{"formula": "Sr2ZnBiN", "sg": "P21/m", "case": "(001) surface, ending in Sr over Bi", "xc": "r2SCAN+rVV10", "energy of filled surface states above the top of the valence band [eV]": 0.15, "scalar surface stress ½ Tr f (positive if tensile) [N/m]": 0.4}
{"formula": "Rb3BiSe3", "sg": "P213", "case": "(110) surface, ending in Se over Rb", "xc": "r2SCAN+rVV10", "energy of filled surface states above the top of the valence band [eV]": 0.49, "scalar surface stress ½ Tr f (positive if tensile) [N/m]": -0.1}
{"formula": "KSb₂(PO₄)(SO₄)₂(001) surface", "sg": "No. 2", "case": "O termination above S, 2 O, O and K", "xc": "DFT (r2SCAN)", "energy of filled surface states above the top of the valence band [eV]": 0.13, "scalar surface stress ½ Tr f (positive if tensile) [N/m]": 0.1}
{"formula": "calcium vanadium nitride (Ca₂VN₃)", "sg": "No. 15", "case": "(001) face, N termination above Ca", "xc": "DFT (r2SCAN)", "energy of filled surface states above the top of the valence band [eV]": 0.13, "scalar surface stress ½ Tr f (positive if tensile) [N/m]": 0.9}
{"formula": "Cu2B2SeS3", "sg": "C2", "case": "(30-1) surface, ending in S over Cu", "xc": "DFT (r2SCAN)", "energy of filled surface states above the top of the valence band [eV]": 0.20, "lowest empty surface level below the bottom of the conduction band [eV]": 0.64, "scalar surface stress ½ Tr f (positive if tensile) [N/m]": 0.3}
{"formula": "KSmF4", "sg": "Pnma", "case": "(001) surface, ending in K over F", "xc": "DFT (r2SCAN)", "energy of filled surface states above the top of the valence band [eV]": 0.25, "scalar surface stress ½ Tr f (positive if tensile) [N/m]": 0.1}
{"formula": "BaLaCuO3", "sg": "Cmcm", "case": "(130) surface, ending in O over CuO2", "xc": "DFT (r2SCAN)", "energy of filled surface states above the top of the valence band [eV]": 0.32, "scalar surface stress ½ Tr f (positive if tensile) [N/m]": 0.6}
{"formula": "La(CN₂)F(010) surface", "sg": "No. 63", "case": "F termination above La, 2 N and 2 C", "xc": "DFT (r2SCAN)", "energy of filled surface states above the top of the valence band [eV]": 0.11, "scalar surface stress ½ Tr f (positive if tensile) [N/m]": 2.0}
{"formula": "SrCuSeF", "sg": "P4/nmm", "case": "(101) surface, ending in Sr over CuF", "xc": "DFT (r2SCAN)", "energy of filled surface states above the top of the valence band [eV]": 0.13, "lowest empty surface level below the bottom of the conduction band [eV]": 0.40, "scalar surface stress ½ Tr f (positive if tensile) [N/m]": 0.0}
{"formula": "PaCl4", "sg": "I41/amd", "case": "(100) surface, ending in Cl over PaCl2", "xc": "r2SCAN+rVV10", "energy of filled surface states above the top of the valence band [eV]": 0.42, "lowest empty surface level below the bottom of the conduction band [eV]": 0.11, "scalar surface stress ½ Tr f (positive if tensile) [N/m]": -0.3}
{"formula": "La₂SiO₅(001) surface", "sg": "No. 15", "case": "La termination above O", "xc": "DFT (r2SCAN)", "energy of filled surface states above the top of the valence band [eV]": 0.13, "scalar surface stress ½ Tr f (positive if tensile) [N/m]": 0.3}
{"formula": "Cd(H₂PO₃)₂·H₂O(201̄) surface", "sg": "No. 2", "case": "O (out of HO) termination above H (out of HO) and CdH₂PO₃", "xc": "r2SCAN+rVV10", "energy of filled surface states above the top of the valence band [eV]": 0.31, "lowest empty surface level below the bottom of the conduction band [eV]": 0.65, "scalar surface stress ½ Tr f (positive if tensile) [N/m]": 0.2}